Compound & Symmetry & Method & Spin polarization P of the electric current (P < 0 for minority spin) [%] & Lowest Drude plasma frequency in any crystal direction [eV] & max. eigenvalue of the ω_p tensor [eV] & ρλ product [10⁻¹⁶ Ω m²] & (ρλ)_min (best transport axis) [10⁻¹⁶ Ω m²] & Resistivity × electron MFP, worst axis [10⁻¹⁶ Ω m²] \\
\hline
triclinic Ru5ZnAl7 & P-1 & DFT (r2SCAN) & 0.00 & 2.50 & 3.40 & 25.3 & 21.9 & 33.0 \\
orthorhombic PaCoSi & Pnma & DFT (r2SCAN) & 0.00 & 0.50 & 0.73 & 231.6 & 175.5 & 311.0 \\
rhombohedral ScHfCuAl3 & R3m & DFT (r2SCAN) & -24 & 4.11 & 4.24 & 13.2 & 12.7 & 13.4 \\
cubic LuCo & Pm-3m & DFT (r2SCAN) & 0.00 & 3.66 & 3.66 & 20.5 & 20.5 & 20.5 \\
W2ReRh3 & Pmma & DFT (r2SCAN) & 0.00 & 5.12 & 5.99 & 9.1 & 7.9 & 11.1 \\
rhombohedral LuSc3Al8 & R3m & DFT (r2SCAN) & 0.00 & 3.93 & 4.04 & 14.7 & 14.4 & 15.3 \\
tetragonal TaMnIr2 & P4/mmm & DFT (r2SCAN) & 0.00 & 5.07 & 5.34 & 9.6 & 9.6 & 9.6 \\
cubic MnCo & Pm-3m & DFT (r2SCAN) & 84 & 5.40 & 5.40 & 7.6 & 7.6 & 7.6 \\